Simulation summary

At the HSE06 on r²SCAN geometries level, an H atom (neighbours Zn at 1.80 Å (which has 3 O), In at 1.92 Å (5 O); nearest O at 2.60 and 2.62 Å) at an O vacancy holding one H (charge +1; as H on metal; the missing O was bonded to 1 In, 1 Ga and 2 Zn; nearest metals Zn at 2.1 Å, Ga at 2.1 Å, In at 2.1 Å, Zn at 2.3 Å and Zn at 3.3 Å) in amorphous InGaZnO4 (remark: such values missed their lab check, which had only other elements; a learned potential made the glass) shows a ²H quadrupole coupling constant C_Q of 0.051 MHz and an EFG asymmetry parameter η of 0.29.
At the optB88-vdW//rev-vdW-DF2 level, SiBr2Cl2/t-MoSi2(112) (Si-terminated) (remark: the same calculation in rev-vdW-DF2 missed its lab check) shows an energy of adsorption (negative = exothermic) of -0.60 eV and an energy of formation from HCl(g), SiH4(g), HBr(g) and H2(g) of -3.76 eV.
At the HSE06-D3(BJ)//r²SCAN+rVV10 level, the reaction O-[C4H12NSi]* + Hf(NEtMe)4 → O-Hf(NEtMe)3* + [C4H12NSi]NEtMe (Hf(NEtMe)4 = tetrakis(ethylmethylamido)hafnium) at a full inhibitor layer of bis(dimethylamino)dimethylsilane (bound by SiMe2(NMe2)2 + H* → SiC4H12N* + C2H7N; 1.7 per nm²) on a-HfO2 (6.7 OH/nm²) (1.19 nm² cell) (remark: not checked against measurements; a higher saddle may lie on the way; from a constrained structure, not a true saddle; one patch of a glass that a learned potential made; other bonds change too; the true top may be higher) shows an apparent barrier (transition state vs. separated reactants) of 0.96 eV and an Ea from the adsorbed state of 2.10 eV.
At the ωB97M-V//ωB97X-D3(BJ) level, the gas-phase dissociative electron attachment e⁻ + Se(NEtMe)(OH) → Se(NEtMe) + OH⁻ (remark: not checked against measurements) shows a thermochemical threshold Eth(0 K) of 0.87 eV.
According to ωB97M-V//r²SCAN+rVV10, the reaction O-H* + AlEt3 → O-AlEt2* + C2H6 (AlEt3 = triethylaluminium) on a-SiO2 (4.1 OH/nm²) (1.45 nm² cell) (remark: r2SCAN+rVV10 missed its lab check on barriers; one patch of a glass that a learned potential made; the slab has a lower form) has an Ea from the adsorbed state of 0.31 eV and an apparent barrier (transition state vs. separated reactants) of -0.88 eV.
According to HISS, ruthenium substituting for zirconium in monoclinic ZrO2 (net spin 1 μB at charge -1 and 0 μB at charge -2) has a ΔQ in the one-dimensional configuration coordinate diagram (-1/-2) of 1.65 amu^½ Å and a ΔR_max between charge states -1 and -2 of 0.13 Å.
According to r²SCAN, Ru in P63/mmc (in shear on (0001) along [1-100], other stresses relaxed) has a strain along the plane normal under 1.4% shear of 0.0 %, a strain along the plane normal under 3.5% shear of 0.1 %, a strain along the plane normal under 7% shear of 0.4 %, a strain along the plane normal under 10.5% shear of 0.8 %, a strain along the plane normal under 12.2% shear of 1.1 % and a strain along the plane normal under 14% shear of 1.4 %.
According to HSE06 on r²SCAN+rVV10 geometries, Hf0.5Zr0.5O2 (polar orthorhombic, Pca2_1) co-doped with Y on 12.5% and Ce on 6.25% of cation sites, with charge-compensating vacancies on 3.12% of the O sublattice (stress-free, one quasi-random Hf13Zr13Y4Ce2O62 cell, lowest unconstrained path found for polarization reversal in 32 formula units) (remark: the polar phase is strongly distorted; a more distorted form of the stress-free polar phase is lower) has a calculated band gap (at the transition state) of 3.32 eV.